{"compound": "As vacancy with added H near the interface of Al2O3 on GaAs(001) terminated by arsenic", "system": "0.7 Å beneath the top (001) surface of GaAs, As-terminated, in contact with Al2O3, interface 1", "method": "HSE06", "remark": "one site in one model; its depth differs with its charge; this method missed its lab check", "one third of the trace of the 75As hyperfine tensor A, atom with the most spin, charge state -1 [MHz]": -22.9}